When K15Ga7Al8O27(NH)(OH)F3 (space group P1) is calculated with HSE06, the formation enthalpy is -2.26 eV/atom. When Zn (space group Fm-3m) is calculated with r2SCAN, the formation enthalpy is 0.03 eV/atom. When Mn2Ga2C (space group P63/mmc) is calculated with r2SCAN, the formation enthalpy is -0.10 eV/atom. We ran r2SCAN on VW8O25 (space group P-1) and found that its formation enthalpy is -2.33 eV/atom. We ran r2SCAN+rVV10 on Sr3Zr2NbN6 (space group C2/m) and found that its formation enthalpy is -1.51 eV/atom. When Cs7TlSbTe4F23 (space group P1) is calculated with r2SCAN+rVV10, the formation enthalpy is -2.52 eV/atom. We ran r2SCAN on Pd3Bi (space group Pmma) and found that its formation enthalpy is -0.24 eV/atom. When Ge2MoN4 (space group P-6m2) is calculated with r2SCAN, the formation enthalpy is -0.34 eV/atom.